{"formula": "LiLa2FeO6", "sg": "R-3", "case": "bismuth atom occupying a lithium lattice site (BiLi), 1 in 4", "xc": "DD-PBE0", "remark": "not the ground state", "calculated HOMO-LUMO gap [eV]": 1.626, "net spin magnetic moment per cell [μ_B]": 14, "largest local spin magnetic moment μ_spin [μ_B]": 3.296}